{"formula": "Pt", "sg": "Cmcm", "xc": "MEAM (force field)", "remark": "doubtful", "energy relative to fcc [meV/atom]": 22.32}